Simulation summary

When FeCoNiSi6 (Imm2) is calculated with GGA-PBEsol, the ρ is 4.989 g/cm3, the mean nearest-neighbor separation is 2.297 Å, the cell parameter a is 3.756 Å, the length of lattice vector b is 5.350 Å, the unit-cell parameter c is 11.33 Å and the average Fe-site bond length (8 nearest neighbors) is 2.296 Å.
When Sb2GaP2As (Cm) is calculated with GGA-PBE, the ρ is 4.256 g/cm3, the mean nearest-neighbor separation is 2.505 Å, the cell parameter a is 17.84 Å, the length of lattice vector b is 3.852 Å, the unit-cell parameter c is 10.24 Å and the β angle of the conventional unit cell is 93.82 °.